{"compound": "polar orthorhombic (Pca21) Hf0.5Zr0.5O2 with Ca on 6.25% of the cation sites and W on 6.25% of the cation sites", "system": "zero stress, one Hf14Zr14Ca2W2O64 special quasirandom structure (SQS)", "method": "r2SCAN+rVV10", "Bader charge of Ca (average) [e]": 1.58, "Bader charge of Hf (average) [e]": 2.73, "Bader charge of Zr (average) [e]": 2.69, "Bader charge of W (average) [e]": 3.13, "Bader charge of O (average) [e]": -1.33}
{"compound": "vacancy-compensated Ca-doped Pca2₁ ZrO2, Ca on 3.12% of cation sites and vacancies on 1.56% of O sites", "system": "(001) film, biaxial strain ε = -1%, one quasi-random cation arrangement in a Zr31CaO63 cell", "method": "r2SCAN+rVV10", "Bader charge of Ca (average) [e]": 1.58, "Bader charge of Zr (average) [e]": 2.69, "Bader charge of O (average) [e]": -1.35}